Calculated properties

r2SCAN+rVV10 gives LiTl2AsBr6 [R-3] an average volume per atom of 28.9 Å³/atom. r2SCAN+rVV10 gives FrAu2As [Cmcm] an average volume per atom of 32.9 Å³/atom.